## gas-phase reaction GeHEt3 → GeEt3 + H
a collision-limit estimate on ωB97M(2)//PBE0-D3(BJ) results
remark: not checked against measurements
log10 of an upper bound on the high-pressure rate constant in s⁻¹ at 200 °C: -22.8
log10 of an upper bound on the high-pressure rate constant in s⁻¹ at 300 °C: -15.9
log10 of an upper bound on the high-pressure rate constant in s⁻¹ at 400 °C: -11.0

## gas-phase reaction PF5 → PF4 + F
a collision-limit estimate on PBE0-D3(BJ) results
remark: not checked against measurements
log10 of an upper bound on the high-pressure rate constant in s⁻¹ at 200 °C: -39.2
log10 of an upper bound on the high-pressure rate constant in s⁻¹ at 300 °C: -29.2
log10 of an upper bound on the high-pressure rate constant in s⁻¹ at 400 °C: -22.1

## the gas-phase reaction HfH(NMe2)3 → HfH(NMe2)2 + NMe2
a collision-limit estimate on r2SCAN-D4//PBE0-D3(BJ) results
remark: not checked against measurements
log10 of an upper bound on the high-pressure rate constant in s⁻¹ at 200 °C: -22.2
log10 of an upper bound on the high-pressure rate constant in s⁻¹ at 300 °C: -14.8
log10 of an upper bound on the high-pressure rate constant in s⁻¹ at 400 °C: -9.7

## gas-phase reaction ZrCl3(NEtMe) → ZrCl2(NEtMe) + Cl
a collision-limit estimate on PBE0-D3(BJ) results
remark: not checked against measurements
log10 of an upper bound on the high-pressure rate constant in s⁻¹ at 200 °C: -36.7
log10 of an upper bound on the high-pressure rate constant in s⁻¹ at 300 °C: -27.4
log10 of an upper bound on the high-pressure rate constant in s⁻¹ at 400 °C: -20.8